K4Si2(OH)F11 (P212121) by DFT (r2SCAN) → rigidity modulus 10 GPa, Young's modulus (Y) 27 GPa
Tl$_{5}$Gd$_{3}$O$_{12}$ (R$\bar{3}$) by DFT (r2SCAN) → rigidity modulus 36 GPa, Young's modulus (Y) 99 GPa
CoF2 (Pbcn) by r2SCAN+rVV10 → rigidity modulus 33 GPa, Young's modulus (Y) 90 GPa; vs measured: CoF2 (rutile, P42/mnm): shear modulus 39.22 GPa (298 K, Hill average from single-crystal elastic constants, resonance)
zinc-blende magnesium selenide (F$\bar{4}$3m) by DFT (r2SCAN) → rigidity modulus 18 GPa, Young's modulus (Y) 47 GPa